## (100) Ge5 Y2 surface (space group Pmmn), 9.7 Å film
r2SCAN+rVV10 results
remark: doubtful: it includes the strain energy of another functional's geometry
γ_surf: 1.2 J/m2